formula, space group, case, method, remark, result
D022 TiAl₃, -, -, LDA, -, DOS within ~0.4 eV of EF 0.460 states/eV per atom
tetragonal Li₂BaSiTe₄, "I4̄2m, tetragonal", -, r²SCAN+D4, -, computed width of the largest electronic gap close to EF 1.031 eV; computed energy gap between occupied and unoccupied states 1.031 eV
monoclinic CrRu₅, "Cm, monoclinic", "(010) face, film thickness 4.0 Å", r²SCAN, -, surface energy γ 3.2 J m-2
tetragonal Ni₈B₃C, "P422, tetragonal", -, LDA, doubtful: it includes the strain energy of another functional's geometry, mixing energy relative to Ni₂B and Ni₂C in the I4/mcm structure -5.095 meV atom⁻¹
orthorhombic La₄PtNi₃, "Pmm2, orthorhombic", -, HISS, doubtful: it relaxed to a cell whose proportions differ from the given one's by over 8%, DOS within ~0.4 eV of EF 0.588 states/eV per atom
cubic Ca₆VO₈, "Fm3̄m, cubic", -, r²SCAN, "doubtful: the average over energy may be far from the value at the Fermi level itself, and can even change the other way", DOS within ~0.4 eV of EF 0.270 states/eV per atom
monoclinic Ba₂InPbP, "P2₁/m, monoclinic", "(010) face, film thickness 9.5 Å", BEEF-vdW, doubtful: the gap is so narrow that the bands may be crossed or inverted, computed band gap 0.0 eV
InGa3Al4N2P6, Cm, -, r²SCAN, -, formation enthalpy -0.4 eV per atom
hexagonal Zr₅AlSb₃, "P6₃/mcm, hexagonal", "point defect Hg_Al, sublattice concentration 1/4", r²SCAN+SOC, doubtful: it includes the strain energy of another functional's geometry, ΔE_sub 0.3 eV
rhombohedral Ti₆Ni₇, "R3̄m, rhombohedral", -, PET-OMat-S (machine-learned potential), -, K0 156 GPa
Ba2PtCuZn6, R-3m, "(11-20) surface, 9.9 Å film", r²SCAN+SOC, -, computed band gap 0.0 eV
cubic Ca₆Sn₂O, "Fm3̄m, cubic", "(111) face, film thickness 5.6 Å", r²SCAN, -, average nearest-neighbour interatomic distance 2.614 angstrom; geometric slab thickness excluding atomic radii 2.808 angstrom; minimum distance between any two atoms 2.419 angstrom
PtAlO4, I41md, "neutral Pt vacancy, 24-atom cell, from the pure elements", PET-MAD-S 1.6 (machine-learned potential), -, defect formation enthalpy ΔHf 8.6 eV
orthorhombic Mo₁₂IrNiAl₂, "Pmm2, orthorhombic", "neutral point defect V_Al (site 1 of 2), 32-atom supercell, elemental reference states", SevenNet-l3i5 (machine-learned potential), -, defect formation enthalpy ΔHf 3.4 eV
rhombohedral PdSe, "R3m, rhombohedral", "neutral point defect Pd_Se, 30-site supercell, μ_Se at the Se-rich limit", r²SCAN, -, defect formation enthalpy ΔHf 2.3 eV
hexagonal PbS, "P6₃/mmc, hexagonal", "(112̄0) face, film thickness 12.2 Å", revTPSS, doubtful: it includes the strain energy of another functional's geometry, surface energy γ 0.4 J m-2